Simulation summary

compound & space group & case & theory & result \\
\hline
MgCd4O5 & No. 87 & uniaxial strain ε = -2% along [100] & r²SCAN & mean atomic volume 12 A^3/atom \\
SnGe11Si2 & No. 160 & - & MACE-MPA-0 (machine-learned potential) & bulk modulus B 70 GPa \\
Ti2V2SiGe & No. 107 & cell parameters taken from Hf2V2SiGe & LDA & calculated electronic band gap 0.0 eV \\
CoPd3Pt3 & No. 160 & - & r²SCAN & D(E) averaged from about 0.2 eV below to about 0.2 eV above E_F 1.229 states/eV per atom; degree of spin polarisation around E_F -32.11 %; largest single-site spin moment (m_max) 2.194 μ_B \\
Eu3SnZnTe5 & No. 160 & at 2 GPa & PBEsol & mean atomic volume 29 A^3/atom \\
FeNiHf2O6 & No. 146 & - & SevenNet-0 (machine-learned potential) & mean atomic volume 12 A^3/atom \\
CsRbMgCrH6 & No. 156 & AFM, alternating (10-11) planes & HSEsol & largest single-site spin moment (m_max) 1.996 μ_B \\
Hg2MgSTe2 & No. 119 & +1% biaxial strain parallel to (110), zero out-of-plane strain & GAM & strain energy 1.147 meV atom⁻¹; mean in-plane stress (negative in compression) 0.650 GPa \\